At the r2SCAN+rVV10 level, the reaction Hf-O + HCl → Hf-Cl + H-O of one molecule with one Hf-O bond in HfSiO₄ (amorphous) (for a single site chosen for its low-energy transition state, bond length 1.99 Å, the Hf under attack bound to 5 O and the departing O to 1 Si and 1 Hf at 109° to that bond) (remark: a learned potential made the glass; the attacked bond doesn't fully break) shows a zero-point energy correction to the transition-state energy relative to the free gas and the empty glass of 0.00 eV.

At the DFT-PBEsol level, diffusion of the Al interstitial or interstitialcy along the Σ5 (310)[001] symmetric tilt grain boundary in diamond-cubic Si (charge +1) (remark: not checked against measurements; no finite-size charge correction) shows a migration barrier along [001] of 0.47 eV.

According to scalar-relativistic LDA, an isolated C⁰–W⁰ atom pair (lowest electronic state found, classical scattering, repulsive part of the potential, vs. center-of-mass energy) (remark: not checked against measurements) has an elastic momentum-transfer cross section Qm at 100 eV of 2.54 Å², an elastic momentum-transfer cross section Qm at 300 eV of 1.56 Å², an elastic momentum-transfer cross section Qm at 1000 eV of 0.784 Å² and an elastic momentum-transfer cross section Qm at 3000 eV of 0.368 Å².

At the RPBE//rev-vdW-DF2 level, CCHCHCO adsorbed on the Rh(211) surface (remark: the same calculation in rev-vdW-DF2 missed its lab check) shows a ΔE_form with CH₄, H₂O and H₂ gases as the energy reference of 5.87 eV.

According to DFT (r2SCAN), an K atom inserted into amorphous MgAl₂O₄ (in the +1 charge state, mean over the most stable site of each cell) (remark: this method missed its lab check; a learned potential made the glass) has a shortest K–X distance (X = any atom) of 2.59 Å.

At the HSE06 ΔSCF on r2SCAN geometries level, an O atom (neighbours Ga at 1.84 Å (which has 3 O), Zn at 1.95 Å (4 O), In at 2.16 Å (6 O); 3.06 Å from the defect) at an O vacancy (charge 0; the missing O was bonded to 1 In, 2 Ga and 1 Zn; nearest metals Ga at 1.7 Å, Zn at 1.8 Å, In at 2.4 Å, Ga at 2.5 Å and Ga at 3.4 Å) in reduced-density amorphous InGaZnO₄ (ρ = 5.53 g cm⁻³) (remark: not checked against measurements; a learned potential made the glass) shows an O 1s core-level binding energy shift relative to the O average in the defect-free film of -1.11 eV.

According to LAK + Landauer transport, a melt-quenched TaN interlayer about 5 Å thick between bcc Mo(110) electrodes (lowest-energy of 3 small samples, layers listed bottom to top, close-packed rows parallel) (remark: the same calculation in r2SCAN missed its lab check on sharp joins of pure metals; a learned potential made the glass; the film has reacted with the leads) has an area-normalized resistance of 2.68 fΩ m², a mean probability of electron backscattering at the interface of 74.9 % and an areal Landauer conductance of 0.2799 ×10¹⁵ S/m².

At the PBEsol ΔSCF on HSE06 geometries level, an Al atom (bonded to 3 O at 1.75 to 1.77 Å and 1 F at 1.83 Å; bonded to the added F; 0.5 Å into the amorphous Al2O3 from the interface) at an O vacancy with added F (charge +1; 0.9 Å into the amorphous Al2O3 from the interface) in a stack of amorphous Al2O3 on β-Ga2O3(-201) (remark: atoms' shifts narrowly missed their lab check; one small model of the interface; the glass has partly ordered; the frozen core made Al's shifts 12% off in test molecules) shows an Al 2p core-level shift with respect to the mean binding energy in the interior of a-Al₂O₃ without the defect of 1.04 eV, an initial-state contribution to the Al 2p core-level shift relative to the mean line position inside defect-free amorphous Al₂O₃ of 1.08 eV and a screening contribution to the Al 2p binding-energy shift with respect to the average inside the a-Al₂O₃ without the defect of -0.04 eV.